Simulation summary

compound	space group	system	method	remark	result
CoNi$_2$InSb	P$\bar{6}$m2	Sn substituting for In, 1 in 6	r²SCAN	doubtful: it includes the strain energy of another functional's geometry	ΔE$_{sub}$ -0.5 eV
Ca3PtAl3Sn2	P-62m	(10-10) surface, 12.5 Å film	vdW-DF3-opt1	-	electron work function 3.4 eV
SnGe$_4$Si	Cm	-	r²SCAN	-	hole effective mass m$_h$* harmonically averaged over directions 0.057 mₑ
ordered Sr$_{0.5}$Ca$_{0.5}$ZnCl$_4$	I$\bar{4}$	-	GGA-PBEsol	-	electron effective mass 0.40 mₑ
(010)-oriented LaYCo$_2$ surface	Amm2	8.0 Å film	WC	doubtful: it includes the strain energy of another functional's geometry	surface energy σ 1.5 J/m2
(100)-oriented Ga$_2$BiSbO$_8$ surface	Cmmm	9.7 Å film	GGA-PBEsol	-	calculated electronic band gap 0.0 eV
Ta3V2Ni	Cmmm	-	PET-OMat-S (machine-learned potential)	-	polycrystalline transverse sound velocity 1.881 km/s; Debye temperature from elastic wave velocities 254.6 K
Co$_3$IrPt$_4$Si$_4$	I$\bar{4}$2m	-	SOGGA11	-	density of states N(E) averaged over approximately E$_F$ ± 0.4 eV 0.840 states/eV per atom; CoPtSi–IrPtSi mixing energy (P4/nmm endmembers as reference) -1.021 meV/atom